Calculated properties

| crystal | space group | case | functional | remark | result |
|---|---|---|---|---|---|
| wurtzite InP | P6_3mc | manganese-on-indium substitution (Mn_In), substitution level 1/18 | mTASK | - | net spin magnetization integrated over the cell 4.011 μB; largest local magnetic moment (spin contribution) 4.327 μB |
| B2 Mg2 Rh5 V1 | P4/mbm | titanium-on-vanadium substitution (Ti_V), substitution level 1/4 | DFT-HSE06 | doubtful | net spin magnetization integrated over the cell 2.308 μB |
| K2NaInAs2 | C2/c | Ge substituting for As, 1 in 8 | AK13 | - | net spin magnetization integrated over the cell 1 μB; largest local magnetic moment (spin contribution) 0.310 μB |
| CdI2-type SiS2 | - | niobium-on-silicon substitution (Nb_Si), 6.25% Nb-doped | rVV10 | doubtful | net spin magnetization integrated over the cell 0.363 μB; largest local magnetic moment (spin contribution) 0.145 μB |
| wolframite-type NiMoO4 | P2/c | Hf substituting for Ni, 1 in 4 | DFT-r2SCAN | not the ground state | net spin magnetization integrated over the cell 4 μB; largest local magnetic moment (spin contribution) 1.589 μB |
| MgCd2SnO4 | Amm2 | neutral Mg interstitial, 32-atom cell | rVV10 | doubtful | net spin magnetization integrated over the cell 0.222 μB; largest local magnetic moment (spin contribution) 0.015 μB |
| N4 Ta3 V1 | P-6m2 | neutral tantalum monovacancy (v_Ta) (site 2 of 2), 32-atom host supercell | DFT-PBEsol | doubtful | net spin magnetization integrated over the cell 0.187 μB; largest local magnetic moment (spin contribution) 0.030 μB |
| MnNi14As | P4/mmm | neutral Ni vacancy (site 1 of 5), 32-atom cell | SOGGA11 | doubtful | net spin magnetization integrated over the cell 17.67 μB |
| O9 Sn1 Sr3 Ti2 | P-3m1 | neutral oxygen monovacancy (V_O) (next to 2 Ti), 30-atom host supercell | DFT-r2SCAN | - | net spin magnetization integrated over the cell 1.92 μB; largest local magnetic moment (spin contribution) 0.262 μB |
| Ga2 La5 Ru3 | I2_13 | zinc-on-gallium substitution (Zn_Ga), substitution level 1/8 | DFT-HSE06 | doubtful | net spin magnetization integrated over the cell 0.248 μB; largest local magnetic moment (spin contribution) 0.014 μB |
| Au1 Ba2 Cl1 O2 | R-3m | selenium-on-chlorine substitution (Se_Cl), substitution level 1/7 | BEEF-vdW | - | net spin magnetization integrated over the cell 1 μB; largest local magnetic moment (spin contribution) 0.079 μB |
| Mn3Rh2Se8 | C2/m | Fe substituting for Mn (site 1 of 2), 1 in 6 | DFT-r2SCAN | not the ground state | net spin magnetization integrated over the cell 21 μB; largest local magnetic moment (spin contribution) 4.452 μB |
| TiRuO3 | P21/m | Pt substituting for Ti, 1 in 8 | DFT-PBEsol | - | net spin magnetization integrated over the cell 2 μB; largest local magnetic moment (spin contribution) 0.754 μB |
| Cl6 Cs2 Th1 | P-3m1 | neutral cesium monovacancy (V_Cs), 27-atom host supercell | DFT-PBEsol | doubtful: the moment doesn't fit the electron count, so bands are partly filled on this k-mesh | net spin magnetization integrated over the cell 0.869 μB; largest local magnetic moment (spin contribution) 0.053 μB |
| I2 O15 S4 | P1 | selenium-on-iodine substitution (Se_I) (site 1 of 2), 16.7% Se-doped | rVV10 | - | net spin magnetization integrated over the cell 1 μB |
| Al1 Cl3 | - | tin-on-aluminum substitution (Sn_Al) in a sheet, substitution level 1/8 | DFT-PBEsol | - | net spin magnetization integrated over the cell 1 μB; largest local magnetic moment (spin contribution) 0.281 μB |